{"compound": "single niobium atom on the (110) face of copper", "method": "DFT (PBEsol)", "remark": "the same calculation in r2SCAN+rVV10 missed its lab check on barriers; the adatom is metastable, as it's lower once it enters or rearranges the surface; functionals disagree on its spin", "lowest-barrier direction's hop activation energy [eV]": 0.128, "activation energy for surface diffusion by hopping, second-lowest-barrier direction [eV]": 2.064, "exchange diffusion barrier with a surface atom [eV]": 0.128}
{"compound": "single germanium atom on the (100) face of rhodium", "method": "RPBE", "remark": "the same calculation in r2SCAN+rVV10 missed its lab check on barriers", "lowest-barrier direction's hop activation energy [eV]": 0.846, "exchange diffusion barrier with a surface atom [eV]": 1.137}
{"compound": "single carbon atom on the (100) face of iron", "method": "RPBE", "remark": "the same calculation in r2SCAN+rVV10 missed its lab check on barriers", "lowest-barrier direction's hop activation energy [eV]": 1.222}
{"compound": "a single W adatom on two layers of pseudomorphic Mo on Ru(0001)", "method": "DFT (PBEsol)", "remark": "not checked against measurements; the adatom is partly embedded, or the surface buckles under it; the added element's arrangement is assumed", "lowest-barrier direction's hop activation energy [eV]": 0.373, "activation energy for surface diffusion by hopping, second-lowest-barrier direction [eV]": 0.375}
{"compound": "single Sb_ad on Si(111) with all top-layer Si atoms singly Cl-terminated", "method": "rev-vdW-DF2", "remark": "the same calculation in r2SCAN+rVV10 missed its lab check on barriers; a barrier under about 0.01 eV isn't resolved; the adatom is metastable, as it's lower once it enters or rearranges the surface", "lowest-barrier direction's hop activation energy [eV]": 0.008}
{"compound": "a single Ir adatom on Au(111) under 1.5% of biaxial tension", "method": "DFT (PBEsol)", "remark": "not checked against measurements; functionals disagree on its spin", "lowest-barrier direction's hop activation energy [eV]": 0.166, "exchange diffusion barrier with a surface atom [eV]": 0.730}
{"compound": "Al adatom on single-layer 1T-ZrS2", "method": "r2SCAN+rVV10", "remark": "this method missed its lab check on barriers; may depend on the cell and k-mesh", "lowest-barrier direction's hop activation energy [eV]": 0.220}
{"compound": "a single Zn adatom on Mo(100)", "method": "DFT (PBEsol)", "remark": "the same calculation in r2SCAN+rVV10 missed its lab check on barriers", "lowest-barrier direction's hop activation energy [eV]": 0.829, "activation energy for surface diffusion by hopping, second-lowest-barrier direction [eV]": 0.988, "exchange diffusion barrier with a surface atom [eV]": 1.315}